Computed values

Crystal & System & Functional & Remark & Result \\
\hline
gas-phase ligand metathesis of dicarbonyl(cyclopentadienyl)ethylruthenium with SiH(CH3)3 giving dicarbonyl(cyclopentadienyl)hydridoruthenium and Si(CH2CH3)(CH3)3 & - & transition-state theory with Eckart tunneling on PBE0-D3(BJ)//ωB97X-D3(BJ) & not checked against measurements; part of the path wasn't followed, so the barrier may be higher & log10 of the rate constant in cm³ molecule⁻¹ s⁻¹ (100 °C, high-pressure limit) -41.3; log10 of the rate constant in cm³ molecule⁻¹ s⁻¹ (200 °C, high-pressure limit) -35.9; log10 of the rate constant in cm³ molecule⁻¹ s⁻¹ (300 °C, high-pressure limit) -32.4; log10 of the rate constant in cm³ molecule⁻¹ s⁻¹ (400 °C, high-pressure limit) -29.8 \\
gas-phase oxidative addition Ru(Me-amd)2(CO) + CH3CH2I → Ru(Me-amd)2(C2H5)I(CO) & Me-amd: N,N'-dimethylacetamidinate & transition-state theory with Eckart tunneling on r2SCAN-D4//ωB97X-D3(BJ) & the same calculation in ωB97M-V missed its lab check on rates; may be far slower at low pressure; backside and radical paths weren't searched & log10 of the rate constant in cm³ molecule⁻¹ s⁻¹ (100 °C, high-pressure limit) -22.1; log10 of the rate constant in cm³ molecule⁻¹ s⁻¹ (200 °C, high-pressure limit) -20.8; log10 of the rate constant in cm³ molecule⁻¹ s⁻¹ (300 °C, high-pressure limit) -19.9; log10 of the rate constant in cm³ molecule⁻¹ s⁻¹ (400 °C, high-pressure limit) -19.3 \\
gas-phase abstraction MoH2(EtCp)2 + H → MoH2(cyclo[C(CH2CH2)CHCHCHCH])(EtCp) + H2 & - & transition-state theory with Eckart tunneling on PBE0-D3(BJ)//ωB97X-D3(BJ) & not checked against measurements & log10 of the rate constant in cm³ molecule⁻¹ s⁻¹ (100 °C, high-pressure limit) -14.3; log10 of the rate constant in cm³ molecule⁻¹ s⁻¹ (200 °C, high-pressure limit) -13.6; log10 of the rate constant in cm³ molecule⁻¹ s⁻¹ (300 °C, high-pressure limit) -13.1; log10 of the rate constant in cm³ molecule⁻¹ s⁻¹ (400 °C, high-pressure limit) -12.7 \\
vapor-phase ligand metathesis of GeH4 with AlI3 giving GeH3I and AlHI2 & - & transition-state theory with Eckart tunneling on PBE0-D3(BJ)//ωB97X-D3(BJ) & not checked against measurements & log10 of the rate constant in cm³ molecule⁻¹ s⁻¹ (100 °C, high-pressure limit) -23.5; log10 of the rate constant in cm³ molecule⁻¹ s⁻¹ (200 °C, high-pressure limit) -21.3; log10 of the rate constant in cm³ molecule⁻¹ s⁻¹ (300 °C, high-pressure limit) -19.9; log10 of the rate constant in cm³ molecule⁻¹ s⁻¹ (400 °C, high-pressure limit) -18.8 \\
gas-phase abstraction Rh(EtCp)(chd) + OH → Rh(cyclo[CH2CHCHCHCHCH])(EtCp) + H2O & chd: 1,3-cyclohexadiene & transition-state theory with Eckart tunneling on PW6B95-D3(BJ)//ωB97X-D3(BJ) & not checked against measurements; in ωB97M-V at 300 °C it's limited by collisions, so only an upper bound; part of the path wasn't followed, so the barrier may be higher; overstated, as the saddle lies below the reactants & log10 of the rate constant in cm³ molecule⁻¹ s⁻¹ (100 °C, high-pressure limit) -9.3; log10 of the rate constant in cm³ molecule⁻¹ s⁻¹ (200 °C, high-pressure limit) -9.2; log10 of the rate constant in cm³ molecule⁻¹ s⁻¹ (300 °C, high-pressure limit) -9.2; log10 of the rate constant in cm³ molecule⁻¹ s⁻¹ (400 °C, high-pressure limit) -9.2 \\
gas-phase protolysis MoCp2Cl2 + N2H4 → Mo(NH2NH)CpCl2 + CpH & - & transition-state theory with Eckart tunneling on PW6B95-D3(BJ)//ωB97X-D3(BJ) & the same calculation in ωB97M-V missed its lab check on rates; needs a change of spin, so may be far slower; a far lower saddle may exist & log10 of the rate constant in cm³ molecule⁻¹ s⁻¹ (100 °C, triplet path, high-pressure limit) -28.2; log10 of the rate constant in cm³ molecule⁻¹ s⁻¹ (200 °C, triplet path, high-pressure limit) -25.3; log10 of the rate constant in cm³ molecule⁻¹ s⁻¹ (300 °C, triplet path, high-pressure limit) -23.4; log10 of the rate constant in cm³ molecule⁻¹ s⁻¹ (400 °C, triplet path, high-pressure limit) -22.0 \\
insertion channel of the gas-phase GeH2 + SiBr4 reaction leading to GeH2BrSiBr3 & - & transition-state theory with Eckart tunneling on PBE0-D3(BJ)//ωB97X-D3(BJ) & the same calculation in ωB97M-V missed its lab check on rates; overstated, as the saddle lies below the reactants; may be far slower at low pressure & log10 of the rate constant in cm³ molecule⁻¹ s⁻¹ (100 °C, high-pressure limit) -11.5; log10 of the rate constant in cm³ molecule⁻¹ s⁻¹ (200 °C, high-pressure limit) -12.0; log10 of the rate constant in cm³ molecule⁻¹ s⁻¹ (300 °C, high-pressure limit) -12.2; log10 of the rate constant in cm³ molecule⁻¹ s⁻¹ (400 °C, high-pressure limit) -12.4 \\
vapor-phase ligand metathesis of HfHF3 with SiH4 giving HfH2F2 and SiH3F & - & transition-state theory with Eckart tunneling on r2SCAN-D4//ωB97X-D3(BJ) & not checked against measurements & log10 of the rate constant in cm³ molecule⁻¹ s⁻¹ (100 °C, high-pressure limit) -26.7; log10 of the rate constant in cm³ molecule⁻¹ s⁻¹ (200 °C, high-pressure limit) -23.8; log10 of the rate constant in cm³ molecule⁻¹ s⁻¹ (300 °C, high-pressure limit) -22.0; log10 of the rate constant in cm³ molecule⁻¹ s⁻¹ (400 °C, high-pressure limit) -20.6 \\
gas-phase formation of Ga(OH)3 and CH4 from Ga(CH3)(OH)2 and H2O by protonolysis & - & transition-state theory with Eckart tunneling on PBE0-D3(BJ)//ωB97X-D3(BJ) & the same calculation in ωB97M-V missed its lab check on rates & log10 of the rate constant in cm³ molecule⁻¹ s⁻¹ (100 °C, high-pressure limit) -22.2; log10 of the rate constant in cm³ molecule⁻¹ s⁻¹ (200 °C, high-pressure limit) -20.4; log10 of the rate constant in cm³ molecule⁻¹ s⁻¹ (300 °C, high-pressure limit) -19.2; log10 of the rate constant in cm³ molecule⁻¹ s⁻¹ (400 °C, high-pressure limit) -18.3 \\
gas-phase oxidative addition Ru(Me-amd)2(CO) + HI → RuH(Me-amd)2I(CO) & Me-amd: N,N'-dimethylacetamidinate & transition-state theory with Eckart tunneling on PW6B95-D3(BJ)//ωB97X-D3(BJ) & the same calculation in ωB97M-V missed its lab check on rates; in ωB97M-V at 300 °C it's limited by collisions, so only an upper bound; overstated, as the saddle lies below the reactants; may be far slower at low pressure & log10 of the rate constant in cm³ molecule⁻¹ s⁻¹ (100 °C, high-pressure limit) -9.6; log10 of the rate constant in cm³ molecule⁻¹ s⁻¹ (200 °C, high-pressure limit) -9.6; log10 of the rate constant in cm³ molecule⁻¹ s⁻¹ (300 °C, high-pressure limit) -9.7; log10 of the rate constant in cm³ molecule⁻¹ s⁻¹ (400 °C, high-pressure limit) -10.1 \\
vapor-phase ligand metathesis of W(CH3)6 with Si2H6 giving WH(CH3)5 and CH3SiH2SiH3 & - & transition-state theory with Eckart tunneling on PBE0-D3(BJ)//ωB97X-D3(BJ) & not checked against measurements & log10 of the rate constant in cm³ molecule⁻¹ s⁻¹ (100 °C, high-pressure limit) -23.3; log10 of the rate constant in cm³ molecule⁻¹ s⁻¹ (200 °C, high-pressure limit) -21.8; log10 of the rate constant in cm³ molecule⁻¹ s⁻¹ (300 °C, high-pressure limit) -20.8; log10 of the rate constant in cm³ molecule⁻¹ s⁻¹ (400 °C, high-pressure limit) -20.0 \\
bimolecular gas-phase abstraction step Br + Ga(CH3)3 → Ga(CH2)(CH3)2 + HBr & - & transition-state theory with Eckart tunneling on PBE0-D3(BJ)//ωB97X-D3(BJ) & the pair may be trapped as a complex & log10 of the rate constant in cm³ molecule⁻¹ s⁻¹ (100 °C, high-pressure limit) -15.6; log10 of the rate constant in cm³ molecule⁻¹ s⁻¹ (200 °C, high-pressure limit) -14.5; log10 of the rate constant in cm³ molecule⁻¹ s⁻¹ (300 °C, high-pressure limit) -13.8; log10 of the rate constant in cm³ molecule⁻¹ s⁻¹ (400 °C, high-pressure limit) -13.2 \\
reaction WO2Cl2 + (CH3)2NNH2 → WO2(CH3N(CH3)NH)Cl + HCl in the gas phase & - & transition-state theory with Eckart tunneling on r2SCAN-D4//ωB97X-D3(BJ) & the same calculation in ωB97M-V missed its lab check on rates & log10 of the rate constant in cm³ molecule⁻¹ s⁻¹ (100 °C, high-pressure limit) -16.1; log10 of the rate constant in cm³ molecule⁻¹ s⁻¹ (200 °C, high-pressure limit) -16.0; log10 of the rate constant in cm³ molecule⁻¹ s⁻¹ (300 °C, high-pressure limit) -15.8; log10 of the rate constant in cm³ molecule⁻¹ s⁻¹ (400 °C, high-pressure limit) -15.7 \\
gas-phase formation of TaBrF4 and HBr from TaBr2F3 and HF by protonolysis & - & transition-state theory with Eckart tunneling on CCSD(T)//ωB97X-D3(BJ) & the same calculation in ωB97M-V missed its lab check on rates; overstated, as the saddle lies below the reactants; its basis overbinds saddles with such heavy atoms, so the barrier is probably too low & log10 of the rate constant in cm³ molecule⁻¹ s⁻¹ (100 °C, high-pressure limit) -12.5; log10 of the rate constant in cm³ molecule⁻¹ s⁻¹ (200 °C, high-pressure limit) -12.6; log10 of the rate constant in cm³ molecule⁻¹ s⁻¹ (300 °C, high-pressure limit) -12.7; log10 of the rate constant in cm³ molecule⁻¹ s⁻¹ (400 °C, high-pressure limit) -12.7 \\
gas-phase protolysis MoH2Cp2 + (CH3)3CNH2 → MoH((CH3)3CNH)Cp2 + H2 & - & transition-state theory with Eckart tunneling on PW6B95-D3(BJ)//ωB97X-D3(BJ) & the same calculation in ωB97M-V missed its lab check on rates & log10 of the rate constant in cm³ molecule⁻¹ s⁻¹ (100 °C, high-pressure limit) -53.8; log10 of the rate constant in cm³ molecule⁻¹ s⁻¹ (200 °C, high-pressure limit) -45.6; log10 of the rate constant in cm³ molecule⁻¹ s⁻¹ (300 °C, high-pressure limit) -40.3; log10 of the rate constant in cm³ molecule⁻¹ s⁻¹ (400 °C, high-pressure limit) -36.5 \\
gas-phase ligand exchange Ru(MeCp)2 + Al(CH3)3 → Ru(MeCp)(CH3) + Al(MeCp)(CH3)2 & - & transition-state theory with Eckart tunneling on PBE0-D3(BJ)//ωB97X-D3(BJ) & not checked against measurements; in ωB97M-V at 300 °C it's limited by the products' separation, so only an upper bound; one step's saddle wasn't found in DFT & log10 of the rate constant in cm³ molecule⁻¹ s⁻¹ (100 °C, high-pressure limit) -48.7; log10 of the rate constant in cm³ molecule⁻¹ s⁻¹ (200 °C, high-pressure limit) -39.9; log10 of the rate constant in cm³ molecule⁻¹ s⁻¹ (300 °C, high-pressure limit) -34.1; log10 of the rate constant in cm³ molecule⁻¹ s⁻¹ (400 °C, high-pressure limit) -30.1 \\